Calculated properties

## titanium nitride, (110) plane strained biaxially by +0.5%
DFT-PBE results
D(E) averaged from about 0.2 eV below to about 0.2 eV above EF: 0.436 states/eV per atom
Fermi-surface average of vF: 6.836 10⁵ m/s
polarization-averaged intraband plasma energy: 7.556 eV
orientation-averaged ρλ product: 6.150 10⁻¹⁶ Ω m²
E_strained − E_unstrained: 0.733 meV per atom
avg. in-plane stress (+ = tension): 2.830 GPa
observed: unstrained TiN (Fm-3m): plasma energy 7 eV

## AlB2-type yttrium diboride
rSCAN results
D(E) averaged from about 0.2 eV below to about 0.2 eV above EF: 0.287 states/eV per atom
Fermi-surface average of vF: 6.466 10⁵ m/s

## Ba2MgWS6 (Fm-3m)
AM05 results
D(E) averaged from about 0.2 eV below to about 0.2 eV above EF: 0.247 states/eV per atom

## vanadium aluminum carbide MAX phase (P6_3/mmc), external pressure of 6 GPa
DFT (LDA) results
D(E) averaged from about 0.2 eV below to about 0.2 eV above EF: 0.520 states/eV per atom

## hexagonal Pt3Zr (P6_3/mmc)
DFT-r2SCAN results
remark: doubtful
D(E) averaged from about 0.2 eV below to about 0.2 eV above EF: 0.203 states/eV per atom

## 3R-calcium disilicide, external pressure of 2 GPa
DFT-r2SCAN results
D(E) averaged from about 0.2 eV below to about 0.2 eV above EF: 0.191 states/eV per atom
Fermi-surface average of vF: 4.003 10⁵ m/s

## rhombohedral In2Li3 (R-3m), [1-100]–[0001] shear strain: +3%
DFT (LDA) results
D(E) averaged from about 0.2 eV below to about 0.2 eV above EF: 0.210 states/eV per atom

## rhombohedral MoWC (R3m)
WC results
D(E) averaged from about 0.2 eV below to about 0.2 eV above EF: 0.484 states/eV per atom
Fermi-surface average of vF: 5.868 10⁵ m/s

## rhombohedral TaNbC2 (R-3m)
DFT (LDA) results
D(E) averaged from about 0.2 eV below to about 0.2 eV above EF: 0.336 states/eV per atom
Fermi-surface average of vF: 7.497 10⁵ m/s

## ruthenium, external pressure of 3 GPa
DFT (LDA) results
D(E) averaged from about 0.2 eV below to about 0.2 eV above EF: 0.733 states/eV per atom
Fermi-surface average of vF: 7.305 10⁵ m/s

## trigonal NbTi2CN2 (P3m1)
DFT-PBE results
D(E) averaged from about 0.2 eV below to about 0.2 eV above EF: 0.365 states/eV per atom

## TaAl2 (P6/mmm)
DFT-PBEsol results
D(E) averaged from about 0.2 eV below to about 0.2 eV above EF: 0.638 states/eV per atom
Fermi-surface average of vF: 4.065 10⁵ m/s
Hill-averaged shear modulus GH: 53.16 GPa
Hill-averaged Young's modulus: 142.3 GPa
second-order elastic constant C11: 186.4 GPa
second-order elastic constant C12: 143.1 GPa